With TM, we obtain for Ta substituting for As in Ag3AsO4 in P-43n (12.5% Ta) a DOS near E<sub>F</sub> (about ±0.4 eV) of 0.302 states/eV per atom. With DFT-PBEsol, we obtain for Ni incorporated on the Ga sublattice (NiGa) in D03 Fe<sub>3</sub>Ga (1 in every 8 substituted) a DOS near E<sub>F</sub> (about ±0.4 eV) of 1.029 states/eV per atom, a spin polarization near the Fermi level of -29.97 %, a total spin moment m<sub>s</sub> of the cell of 49.7 μ_B and a largest atomic spin magnetic moment of 2.398 μ_B. With WC, we obtain for Au incorporated on the Ag sublattice (AuAg) in trigonal CoAg in P-3m1 (1 in every 18 substituted) a DOS near E<sub>F</sub> (about ±0.4 eV) of 0.708 states/eV per atom, a spin polarization near the Fermi level of -55.68 %, a total spin moment m<sub>s</sub> of the cell of 30.93 μ_B and a largest atomic spin magnetic moment of 1.785 μ_B. Calculations on Al incorporated on the As sublattice (AlAs) in hexagonal Ta<sub>5</sub>As<sub>2</sub>P<sub>3</sub> in P-6m2 (1 in every 6 substituted) with rev-vdW-DF2 yield a DOS near E<sub>F</sub> (about ±0.4 eV) of 0.326 states/eV per atom. Calculations on Co incorporated on the Cu sublattice (CoCu) in rhombohedral Ca<sub>2</sub>Pt<sub>3</sub>Cu in R-3m (1 in every 4 substituted) with DFT-r2SCAN yield a DOS near E<sub>F</sub> (about ±0.4 eV) of 0.481 states/eV per atom, a spin polarization near the Fermi level of -4.87 %, a total spin moment m<sub>s</sub> of the cell of 2.16 μ_B and a largest atomic spin magnetic moment of 1.979 μ_B. With rVV10, we obtain for I substituting for S in TiPt2SSe5 in P3m1 (1 in 4) a DOS near E<sub>F</sub> (about ±0.4 eV) of 0.446 states/eV per atom. With DFT-PBEsol, we obtain for monoclinic Au<sub>6</sub>Ag<sub>2</sub>Zn<sub>3</sub> in C2/m a DOS near E<sub>F</sub> (about ±0.4 eV) of 0.256 states/eV per atom. Calculations on Au incorporated on the Pd sublattice (AuPd) in monoclinic YPdAs<sub>2</sub> in C2/m (1 in every 8 substituted) with DFT-HSE06 (remark: doubtful: the cells may differ in a second way, such as a distortion that only some of them made, so their differences needn't come from the stated change) yield a DOS near E<sub>F</sub> (about ±0.4 eV) of 0.423 states/eV per atom. With DFT-PBEsol, we obtain for Cu incorporated on the Ru sublattice (CuRu) (site 3 of 3) in tetragonal Ca<sub>2</sub>Ru<sub>3</sub>CoB<sub>4</sub> in P-4m2 (1 in every 12 substituted) a DOS near E<sub>F</sub> (about ±0.4 eV) of 0.462 states/eV per atom. With DFT-r2SCAN, we obtain for a neutral In-on-Cu antisite defect (InCu) in trigonal AuCuIn<sub>2</sub>Sn<sub>4</sub> in P3m1 (periodic cell with 32 atoms) (remark: doubtful: the cell, or its vacuum, may be too small for this result) a DOS near E<sub>F</sub> (about ±0.4 eV) of 0.402 states/eV per atom. With OFR2, we obtain for S incorporated on the N sublattice (S<sub>N</sub>) (next to 3 Ti and 3 V) in trigonal ZrTiVN<sub>3</sub> in P3m1 (1 in every 12 substituted) a DOS near E<sub>F</sub> (about ±0.4 eV) of 0.454 states/eV per atom. Calculations on tetragonal RhCo<sub>6</sub>Pt in P4/mmm with DFT-r2SCAN yield a DOS near E<sub>F</sub> (about ±0.4 eV) of 0.815 states/eV per atom, a spin polarization near the Fermi level of -66.12 % and a largest atomic spin magnetic moment of 2.030 μ_B. With DFT-PBEsol, we obtain for orthorhombic LaTiO<sub>3</sub> a DOS near E<sub>F</sub> (about ±0.4 eV) of 0.466 states/eV per atom. Calculations on a substitutional gallium impurity at the boron site in B2Mn2Y in I4/mmm, No. 139 (substitution level 1/10) with DFT-r2SCAN yield a DOS near E<sub>F</sub> (about ±0.4 eV) of 0.469 states/eV per atom, a spin polarization near the Fermi level of -19.19 %, a total spin moment m<sub>s</sub> of the cell of 21.49 μ_B and a largest atomic spin magnetic moment of 2.370 μ_B. With DFT-r2SCAN, we obtain for rhombohedral Hf<sub>3</sub>ZrSe<sub>6</sub> in R-3 a DOS near E<sub>F</sub> (about ±0.4 eV) of 0.431 states/eV per atom and an energy of mixing ΔE<sub>mix</sub> (reference states: Hf<sub>2</sub>Se<sub>3</sub> and Zr<sub>2</sub>Se<sub>3</sub>, both in space group R-3) of -3.226 meV per atom. With optB88-vdW, we obtain for LaPtCu4 in F-43m a DOS near E<sub>F</sub> (about ±0.4 eV) of 0.448 states/eV per atom. With DFT-r2SCAN, we obtain for tetragonal PtCu<sub>6</sub>Zn in P4/mmm a DOS near E<sub>F</sub> (about ±0.4 eV) of 0.269 states/eV per atom. Calculations on Pt incorporated on the Rh sublattice (PtRh) (site 2 of 3) in tetragonal Mg<sub>4</sub>FeRh<sub>5</sub> in P4/mmm (x_Pt = 10%) with DFT-PBEsol yield a DOS near E<sub>F</sub> (about ±0.4 eV) of 0.655 states/eV per atom, a spin polarization near the Fermi level of -8.56 %, a total spin moment m<sub>s</sub> of the cell of 8.61 μ_B and a largest atomic spin magnetic moment of 3.252 μ_B. With DFT (LDA), we obtain for Zr incorporated on the Mo sublattice (ZrMo) in beta-Mn-type Mo<sub>3</sub>Al<sub>2</sub>C (1 in every 12 substituted) a DOS near E<sub>F</sub> (about ±0.4 eV) of 0.598 states/eV per atom. With DFT (LDA), we obtain for Ti incorporated on the vanadium sublattice (Ti<sub>V</sub>) in rutile VO<sub>2</sub> (1 in every 8 substituted) a DOS near E<sub>F</sub> (about ±0.4 eV) of 0.598 states/eV per atom, a spin polarization near the Fermi level of 49.48 %, a total spin moment m<sub>s</sub> of the cell of 6.698 μ_B and a largest atomic spin magnetic moment of 1.124 μ_B. Calculations on tetragonal Mg<sub>5</sub>Pt<sub>3</sub> in I4/mcm with HISS yield a DOS near E<sub>F</sub> (about ±0.4 eV) of 0.299 states/eV per atom. Calculations on Ga incorporated on the As sublattice (GaAs) in tetragonal Sc<sub>4</sub>AsS<sub>4</sub> in I4/m (1 in every 4 substituted) with DFT-PBEsol yield a DOS near E<sub>F</sub> (about ±0.4 eV) of 0.362 states/eV per atom. Calculations on Re substituting for W in Ta3W2 in I4/mmm (1 in 10) with rev-vdW-DF2 yield a DOS near E<sub>F</sub> (about ±0.4 eV) of 0.862 states/eV per atom. Calculations on BaPbHfNbO6 in F-43m with DFT-PBEsol yield a DOS near E<sub>F</sub> (about ±0.4 eV) of 0.309 states/eV per atom and a highest zone-center phonon frequency of the computed cell of 782.4 cm⁻¹. Calculations on orthorhombic Mn<sub>2</sub>Fe<sub>4</sub>CoPd<sub>5</sub> in Pmm2 with HSE03 (remark: not the ground state) yield a DOS near E<sub>F</sub> (about ±0.4 eV) of 0.383 states/eV per atom, a spin polarization near the Fermi level of -47.15 % and a largest atomic spin magnetic moment of 4.276 μ_B. Calculations on Sn incorporated on the Ge sublattice (SnGe) in orthorhombic CoNiGe<sub>4</sub> in Fmmm (1 in every 16 substituted) with DFT-PBEsol yield a DOS near E<sub>F</sub> (about ±0.4 eV) of 0.404 states/eV per atom. With DFT-HSE06, we obtain for Sc incorporated on the Zr sublattice (ScZr) in hexagonal Zr<sub>2</sub>MoB<sub>6</sub> in P6/mmm (1 in every 12 substituted) a DOS near E<sub>F</sub> (about ±0.4 eV) of 0.282 states/eV per atom. Calculations on tetragonal NiTeO in P4/nmm with DFT (LDA) yield a DOS near E<sub>F</sub> (about ±0.4 eV) of 0.768 states/eV per atom. With r²SCAN+SOC, we obtain for a neutral Bi-on-Pd antisite defect (BiPd) in rhombohedral PtPd<sub>3</sub>Bi<sub>8</sub> in R-3 (periodic cell with 24 atoms) a DOS near E<sub>F</sub> (about ±0.4 eV) of 0.443 states/eV per atom. With SG4, we obtain for Cd incorporated on the Cu sublattice (Cd<sub>Cu</sub>) in cubic NaCu<sub>3</sub>V<sub>4</sub>O<sub>12</sub> in Im-3 (1 in every 6 substituted) (remark: doubtful: the cells may differ in a second way, such as a distortion that only some of them made, so their differences needn't come from the stated change) a DOS near E<sub>F</sub> (about ±0.4 eV) of 0.318 states/eV per atom. Calculations on As incorporated on the N sublattice (AsN) (site 3 of 5) in trigonal InGa<sub>5</sub>N<sub>5</sub>Sb in P3m1 (1 in every 15 substituted) with AM05 yield a DOS near E<sub>F</sub> (about ±0.4 eV) of 0.127 states/eV per atom. With DFT-r2SCAN, we obtain for a neutral vacancy on the Ir sublattice (VIr) (12-fold site) in hexagonal CrIr<sub>2</sub> in P-62m (periodic cell with 27 atoms) a DOS near E<sub>F</sub> (about ±0.4 eV) of 0.944 states/eV per atom.